First-principles data

Task: estimate the optB88-vdW//rev-vdW-DF2 result for the reaction MoF6* → MoF5* + F* on Mo(321) precovered with 5.4 CH3 per nm² (1.11 nm² cell) (remark: the same calculation in rev-vdW-DF2 missed its lab check on clean surfaces' barriers; further bonds break past the saddle).
Answer: ETS − E(gas-phase reactant) -3.60 eV

Task: estimate the rev-vdW-DF2 result for the elementary step CH3CH2OH* → CH3CH2O* + H* on CO-covered Ru(0001) with 9.8 preadsorbed CO per nm² (1.02 nm² surface supercell) (remark: this method missed its lab check on clean surfaces' barriers; the barrier may be too high, as the path starts above the reactants' lowest state; any barrier to entering the layer is left out).
Answer: ETS − E(gas-phase reactant) -0.02 eV

Q: What does r2SCAN+rVV10//rev-vdW-DF2 give for cleavage of SiHCl3* into SiCl3* + H* on a tetragonal MoSi2(112) slab terminated by Si and pre-covered by 1.8 C6H6 per nm² (1.65 nm² surface supercell) (remark: the same calculation in rev-vdW-DF2 missed its lab check on clean surfaces' barriers; any barrier to entering the layer is left out; only an estimate, as no saddle converged)?
A: The ETS − E(gas-phase reactant) is -0.02 eV.

Q: What does optB88-vdW//rev-vdW-DF2 give for SiH2I2* → SiH2I* + I* on Ni/Si-terminated NiSi(111) with 8.6 preadsorbed CO per nm² (1.16 nm² surface supercell) (remark: the same calculation in rev-vdW-DF2 missed its lab check on clean surfaces' barriers; the layer rearranges into a higher form than its reference, and a lower one may exist)?
A: The ETS − E(gas-phase reactant) is 1.47 eV.

Q: What does optB88-vdW//rev-vdW-DF2 give for the reaction Co(iPr-amd)2* → Co(CH3CH(CH2)NC(CH3)NCH(CH3)CH3)(iPr-amd)* + H* on Co/Si-terminated CoSi(100) precovered with 10.2 H per nm² (1.56 nm² cell, iPr-amd: N,N'-diisopropylacetamidinate) (remark: the same calculation in rev-vdW-DF2 missed its lab check on clean surfaces' barriers)?
A: The ETS − E(gas-phase reactant) is -1.46 eV.

Task: estimate the rev-vdW-DF2 result for the reaction Al(C2H5)3* → Al(C2H5)2* + C2H5* on Al-terminated γ-TiAl(110) precovered with 17.5 F per nm² (1.37 nm² surface supercell) (remark: this method missed its lab check on clean surfaces' barriers; the layer has a lower arrangement that the search missed; the barrier may be too high, as the path starts above the reactants' lowest state; the surface itself rearranges; the search may have missed a lower arrangement of the layer; may include a further rebuilding of the surface; any barrier to entering the layer is left out).
Answer: ETS − E(gas-phase reactant) -0.32 eV

Q: What does rev-vdW-DF2 give for decomposition of SiH3N(CH3)2* to N(CH3)2* + SiH3* on t-WSi2(112) with Si termination and a precoverage of 6.4 Br/nm² (1.24 nm² surface supercell) (remark: this method missed its lab check on clean surfaces' barriers; the layer has a lower arrangement that the search missed; the surface itself rearranges)?
A: The ETS − E(gas-phase reactant) is 1.35 eV.

Task: estimate the optB88-vdW//rev-vdW-DF2 result for the surface reaction HCHO_ads → HCO_ads + H_ads on Rh(111) with 6.0 × 10¹⁴ cm⁻² of preadsorbed Cl (1.01 nm² surface supercell) (remark: the same calculation in rev-vdW-DF2 missed its lab check on clean surfaces' barriers; any barrier to entering the layer is left out).
Answer: ETS − E(gas-phase reactant) -0.42 eV

Q: What does RPBE//rev-vdW-DF2 give for the reaction Ni(dmap)2* → Ni(CH3N(CH3)CH2C(CH3)O)(dmap)* + H* on Ni(111) (dmap: 1-dimethylamino-2-propoxide)?
A: The ETS − E(gas-phase reactant) is 0.85 eV.

Q: What does rev-vdW-DF2 give for the reaction Ir(EtCp)(chd)* → Ir(cyclo[C(CHCH3)CHCHCHCH])(chd)* + H* on Ir(211) precovered with 7.7 CO per nm² (1.82 nm² cell, chd: 1,3-cyclohexadiene) (remark: this method missed its lab check on clean surfaces' barriers; the barrier may be far too high, as the path may not begin at the reactant's lowest pose)?
A: The ETS − E(gas-phase reactant) is -0.95 eV.

Task: estimate the r2SCAN+rVV10//rev-vdW-DF2 result for the reaction Ru(tmm)(CO)3* → Ru(tmm)(CO)2* + CO* on Al-terminated RuAl(100) precovered with 14.9 Al per nm² (1.61 nm² cell, tmm: trimethylenemethane) (remark: the same calculation in rev-vdW-DF2 missed its lab check on clean surfaces' barriers; the saddle has no imaginary mode on a rigid slab; the surface itself rearranges; the layer is metastable).
Answer: ETS − E(gas-phase reactant) -2.63 eV

Task: estimate the rev-vdW-DF2 result for cyclo[C(CH3)(SiI3)CHCHCHCH]* → cyclo[C(CH3)(SiI2)CHCHCHCH]* + I* on the Si-terminated HfSi(210) surface (b < c < a setting) (remark: this method missed its lab check; the barrier may be too low, as DFT didn't follow the whole path; it probably has a faster way to split).
Answer: ETS − E(gas-phase reactant) -2.49 eV

Q: What does rev-vdW-DF2 give for the reaction Cu(dmap)2* → Cu(dmap)* + dmap* on Al-terminated θ-CuAl2(001) precovered with 5.5 C2H5 per nm² (1.83 nm² cell, dmap: 1-dimethylamino-2-propoxide) (remark: this method missed its lab check on clean surfaces' barriers; the surface itself rearranges; the layer rearranges into a higher form than its reference, and a lower one may exist; any barrier to entering the layer is left out)?
A: The ETS − E(gas-phase reactant) is -0.43 eV.

Q: What does RPBE//rev-vdW-DF2 give for the reaction Ru(chd)(CO)3* → Ru(chd)(CO)2* + CO* on Ru/Si-terminated CsCl-type RuSi(110) (chd: 1,3-cyclohexadiene)?
A: The ETS − E(gas-phase reactant) is 0.50 eV.

Task: estimate the rev-vdW-DF2 result for Al(CH3CH(CH2)CH3)3* → Al(CH3CH(CH2)CH3)2* + CH3CH(CH2)CH3* on the mixed Al/Ni-terminated (110) surface of NiAl with 6.1 Cl/nm² preadsorbed (1.64 nm² surface supercell) (remark: this method missed its lab check on clean surfaces' barriers; the saddle has no imaginary mode on a rigid slab; the layer rearranges into a higher form than its reference, and a lower one may exist; the search may have missed a lower arrangement of the layer; the saddle is mainly another motion than the bond's breaking).
Answer: ETS − E(gas-phase reactant) -0.69 eV

Task: estimate the r2SCAN+rVV10//rev-vdW-DF2 result for IrCl(CO)3* → IrCl(CO)2* + CO* on the (110) face of IrAl, Al/Ir-terminated, with 2.0 CH3CH(CH2)CH3 nm⁻² preadsorbed (1.02 nm² surface supercell) (remark: the same calculation in rev-vdW-DF2 missed its lab check on clean surfaces' barriers; further bonds break past the saddle).
Answer: ETS − E(gas-phase reactant) -3.52 eV